Crystal	Space group	System	Method	Remark	Result
Pb7SSe4Te2	R-3m	-	DFT-r2SCAN	-	enthalpy of formation -0.62 eV per atom
SbAs	C2/c	-	TM	doubtful: the cells may differ in a second way, such as a distortion that only some of them made, so their differences needn't come from the stated change	density of states N(E) averaged over approximately EF ± 0.4 eV 0.187 states/eV per atom
Ni3Sb	Pm-3m	-	DFT-r2SCAN	-	theoretical band gap 0.00 eV
ReW3Se7Te	P3m1	-	SCAN	doubtful: it includes the strain energy of another functional's geometry	enthalpy of formation -0.35 eV per atom
MgCs2SiTeSe3	Cm	-	PBEsol+SOC	doubtful: it includes the strain energy of another functional's geometry	enthalpy of formation -0.93 eV per atom
ordered TiSSe0.5Te0.5	Pm	-	DFT-HSE06	doubtful: it includes the strain energy of another functional's geometry	enthalpy of formation -1.12 eV per atom
NdOAt	P4/nmm	-	MS0	-	theoretical band gap 1.52 eV
stannite Cu2CdSiTe4	I-42m	biaxially strained by +1.2% in the (110) plane	PET-OMat-S (machine-learned potential)	-	atomic volume 29.1 Å³ per atom
Mg8TiSi3O16	Pm	-	rigid-ion Morse (force field)	-	arithmetic mean of the Voigt and Reuss shear moduli 54.91 GPa; VRH Young's modulus 142.5 GPa; polycrystalline Poisson's ratio ν (Hill average) 0.298; polycrystalline longitudinal sound velocity 7.726 km/s; S-wave velocity of the polycrystalline material 4.147 km/s; Debye temperature ΘD from the average sound velocity 623.3 K
PbSn2Se3	P-3m1	-	mBEEF	-	atomic volume 28.0 Å³ per atom
Mg2ScPd9	R-3m	under 4 GPa pressure	DFT-r2SCAN	-	density of states N(E) averaged over approximately EF ± 0.4 eV 0.596 states/eV per atom
ordered Si0.5Sn0.5	F-43m	biaxially strained by +0.75% in the (111) plane	PET-OMat-S (machine-learned potential)	-	strain energy 1.264 meV/atom; mean in-plane stress σ∥ (positive = tensile) 0.927 GPa